First-principles data

transition-state theory on ωB97M-V//r²SCAN+rVV10 gives the reaction [C2H3O2]* + HfCp(NMe2)3 → NMe2* + [C2H3O2]Hf(C5H5)(NMe2)2* (HfCp(NMe2)3 = (cyclopentadienyl)tris(dimethylamido)hafnium) at a full inhibitor layer of acetic acid (bound by AcOH + OH* → C2H3O2* + H2O; 6.7 per nm²), less one molecule per cell, on amorphous HfO2 with 6.7 OH/nm² (lateral cell area 1.19 nm², under 10 Pa of gas) (remark: not checked against measurements; one patch of a glass that a learned potential made; the product can fall back, so it assumes a further step that takes 1 s; with estimated vibrations) a log10 of the net rate per site in s⁻¹, ignoring competing reactions (150 °C) of -30.0, a log10 of the net rate per site in s⁻¹, ignoring competing reactions (250 °C) of -28.1 and a log10 of the net rate per site in s⁻¹, ignoring competing reactions (350 °C) of -26.9.
transition-state theory on rev-vdW-DF2//r²SCAN+rVV10 gives the reaction [C5H7O2]* + HfCp2Cl2 → Cl* + [C5H7O2]Hf(C5H5)2Cl (HfCp2Cl2 = dichlorobis(cyclopentadienyl)hafnium) at a full inhibitor layer of acetylacetone (enol) (bound by Hacac + NH2* → C5H7O2* + NH3; 3.4 per nm²), less one molecule per cell, on a-Si3N4 with 4.3 NH2/nm² and 4.3 NH/nm² (lateral cell area 1.16 nm², under 10 Pa of gas) (remark: not checked against measurements; a higher saddle may lie on the way; a spectator ligand has slipped on or left its metal; from a constrained structure, not a true saddle; its edge-sharing tetrahedra may be unusually reactive; one patch of a glass that a learned potential made; the slab has a lower form; with estimated vibrations) a log10 of the net rate per site in s⁻¹, ignoring competing reactions (150 °C) of -37.0, a log10 of the net rate per site in s⁻¹, ignoring competing reactions (250 °C) of -30.4 and a log10 of the net rate per site in s⁻¹, ignoring competing reactions (350 °C) of -25.9.
transition-state theory on rev-vdW-DF2//r²SCAN+rVV10 predicts that the reaction O-[C3H9Si]* + Hf(OtBu)4 → O-Hf(OtBu)3* + [C3H9Si]OtBu (Hf(OtBu)4 = tetrakis(tert-butoxo)hafnium) at a full inhibitor layer of (dimethylamino)trimethylsilane (bound by SiMe3(NMe2) + H* → SiC3H9* + C2H7N; 2.8 per nm²), less one molecule per cell, on amorphous SiO2 with 4.1 OH/nm² (lateral cell area 1.45 nm², under 10 Pa of gas) (remark: not checked against measurements; one patch of a glass that a learned potential made; the slab has a lower form; with estimated vibrations) has a log10 of the net rate per site in s⁻¹, ignoring competing reactions (150 °C) of -35.3, a log10 of the net rate per site in s⁻¹, ignoring competing reactions (250 °C) of -29.8 and a log10 of the net rate per site in s⁻¹, ignoring competing reactions (350 °C) of -26.0.
transition-state theory on r²SCAN+rVV10 gives the reaction MoCl5 → MoCl4* + Cl* at a full inhibitor layer of butylphosphonic acid (bound by BuPO3H2 + OH* → PC4H10O3* + H2O; 3.4 per nm²), less one molecule per cell, on amorphous TiO2 with 4.1 OH/nm² (lateral cell area 1.46 nm², under 10 Pa of gas) (remark: not checked against measurements; from a constrained structure, not a true saddle; one patch of a glass that a learned potential made; the product can fall back, so it assumes a further step that takes 1 s; the reference layer relaxed to a lower form; with estimated vibrations) a log10 of the net rate per site in s⁻¹, ignoring competing reactions (250 °C) of -7.4, a log10 of the net rate per site in s⁻¹, ignoring competing reactions (400 °C) of -8.9 and a log10 of the net rate per site in s⁻¹, ignoring competing reactions (550 °C) of -9.8.
transition-state theory on optB88-vdW//r²SCAN+rVV10 gives the reaction RuCp2 → C10H9Ru* + H* (by C-H scission, with the H going to the surface's N; RuCp2 = bis(cyclopentadienyl)ruthenium) at a full inhibitor layer of acetic acid (bound by AcOH → C2H3O2* + ½ H2; 5.6 per nm²), less one molecule per cell, on pristine (100) surface of TiN (lateral cell area 1.78 nm², under 10 Pa of gas) (remark: not checked against measurements; the product can fall back, so it assumes a further step that takes 1 s; with estimated vibrations) a log10 of the net rate per site in s⁻¹, ignoring competing reactions (150 °C) of -18.5, a log10 of the net rate per site in s⁻¹, ignoring competing reactions (250 °C) of -16.3 and a log10 of the net rate per site in s⁻¹, ignoring competing reactions (350 °C) of -15.6.
transition-state theory on optB88-vdW//r²SCAN+rVV10 predicts that the reaction [C6H6N]* + Ru(tmm)(CO)3 → [C6H6N]Ru(tmm)(CO)2* + CO (Ru(tmm)(CO)3 = tricarbonyl(trimethylenemethane)ruthenium) at a full inhibitor layer of aniline (bound by aniline + OH* → C6H6N* + H2O; 4.5 per nm²), less one molecule per cell, on amorphous Al2O3 with 7.2 OH/nm² (lateral cell area 1.11 nm², under 10 Pa of gas) (remark: not checked against measurements; an unconfirmed saddle; one patch of a glass that a learned potential made; the slab has a lower form; with estimated vibrations) has a log10 of the net rate per site in s⁻¹, ignoring competing reactions (150 °C) of -13.3, a log10 of the net rate per site in s⁻¹, ignoring competing reactions (250 °C) of -11.1 and a log10 of the net rate per site in s⁻¹, ignoring competing reactions (350 °C) of -9.5.
transition-state theory on rev-vdW-DF2//r²SCAN+rVV10 predicts that the reaction Si(nBu)(OH)3 → C4H11O3Si* + H* (by C-H scission; Si(nBu)(OH)3 = butyltrihydroxysilane) on bare W(110) surface (lateral cell area 1.13 nm², under 10 Pa of gas) (remark: this method missed its lab check on sticking probabilities; assumes that the H is carried off; crowded by its periodic images; the adsorbed molecule has a nearly broken bond; with estimated vibrations) has a log10 of the net rate per site in s⁻¹, ignoring competing reactions (150 °C) of 4.0, a log10 of the net rate per site in s⁻¹, ignoring competing reactions (250 °C) of 4.3, a log10 of the net rate per site in s⁻¹, ignoring competing reactions (350 °C) of 4.2 and a log10 of the net rate per site in s⁻¹, ignoring competing reactions (450 °C) of 3.8.
transition-state theory on rev-vdW-DF2//r²SCAN+rVV10 gives the reaction Zr(NMe2)4 → Zr(NMe2)3* + NMe2* (Zr(NMe2)4 = tetrakis(dimethylamido)zirconium) at a full inhibitor layer of acetic acid (bound by AcOH → C2H3O2* + ½ H2; 6.7 per nm²), less one molecule per cell, on bare Cu(111) (1.48 nm² cell, gas at 10 Pa) (remark: not checked against measurements; a higher saddle may lie on the way; the inhibitors move aside, over an unknown barrier; the product can fall back, so it assumes a further step that takes 1 s; the top may be a constrained point on the way into the layer; with estimated vibrations) a log10 of the net rate per site in s⁻¹, ignoring competing reactions (150 °C) of -7.6, a log10 of the net rate per site in s⁻¹, ignoring competing reactions (250 °C) of -9.5 and a log10 of the net rate per site in s⁻¹, ignoring competing reactions (350 °C) of -10.7.
transition-state theory on optB88-vdW//r²SCAN+rVV10 predicts that the reaction AlMe3 → C3H8Al* + H* (by C-H scission; AlMe3 = trimethylaluminium) at a full inhibitor layer of bis(dimethylamino)dimethylsilane (bound by SiMe2(NMe2)2 → SiC6H17N2* + ½ H2; 1.9 per nm²) on bare Ru(0001) (1.57 nm² cell, gas at 10 Pa) (remark: not checked against measurements; an unconfirmed saddle; assumes that the H is carried off; other bonds change too; the inhibitors move aside, over an unknown barrier; with estimated vibrations) has a log10 of the net rate per site in s⁻¹, ignoring competing reactions (150 °C) of 3.4, a log10 of the net rate per site in s⁻¹, ignoring competing reactions (250 °C) of 2.6 and a log10 of the net rate per site in s⁻¹, ignoring competing reactions (350 °C) of 2.0.
transition-state theory on rev-vdW-DF2//r²SCAN+rVV10 gives the reaction HfCpCl3 → Hf(C5H5)Cl2* + Cl* (HfCpCl3 = trichloro(cyclopentadienyl)hafnium) on a-MoO3 surface (4.1 OH nm⁻²) representing the native oxide of molybdenum (lateral cell area 1.46 nm², under 10 Pa of gas) (remark: this method missed its lab check on sticking probabilities; from a constrained structure, not a true saddle; one patch of a glass that a learned potential made; the product can fall back, so it assumes a further step that takes 1 s; with estimated vibrations) a log10 of the net rate per site in s⁻¹, ignoring competing reactions (150 °C) of -4.8, a log10 of the net rate per site in s⁻¹, ignoring competing reactions (250 °C) of -6.8, a log10 of the net rate per site in s⁻¹, ignoring competing reactions (350 °C) of -8.1 and a log10 of the net rate per site in s⁻¹, ignoring competing reactions (450 °C) of -9.1.
transition-state theory on ωB97M-V//r²SCAN+rVV10 gives the reaction Zr(NMe2)4 → Zr(NMe2)3* + NMe2* (Zr(NMe2)4 = tetrakis(dimethylamido)zirconium) at a full inhibitor layer of (dimethylamino)trimethylsilane (bound by SiMe3(NMe2) + H* → SiC3H9* + C2H7N; 3.0 per nm²) on hydroxylated monoclinic ZrO2(-111), with 4.5 bridging OH per nm² (1.33 nm² cell, gas at 10 Pa) (remark: not checked against measurements; a higher saddle may lie on the way; from a constrained structure, not a true saddle; other bonds change too; with estimated vibrations) a log10 of the net rate per site in s⁻¹, ignoring competing reactions (150 °C) of -38.6, a log10 of the net rate per site in s⁻¹, ignoring competing reactions (250 °C) of -32.8 and a log10 of the net rate per site in s⁻¹, ignoring competing reactions (350 °C) of -28.9.
transition-state theory on r²SCAN+rVV10 gives the reaction MoO2Cl2 → MoOCl2* + O* at a full inhibitor layer of pivalic acid (bound by tBuCOOH → C5H9O* + O* + ½ H2; 2.6 per nm²) on bare Mo(110) surface (lateral cell area 1.54 nm², under 10 Pa of gas) (remark: not checked against measurements; from a constrained structure, not a true saddle; the inhibitors move aside, over an unknown barrier; the rate leaves out the wait in a deeper state, so may be far too fast; the top may be a constrained point on the way into the layer; with estimated vibrations) a log10 of the net rate per site in s⁻¹, ignoring competing reactions (250 °C) of -0.2, a log10 of the net rate per site in s⁻¹, ignoring competing reactions (400 °C) of -0.2 and a log10 of the net rate per site in s⁻¹, ignoring competing reactions (550 °C) of -0.2.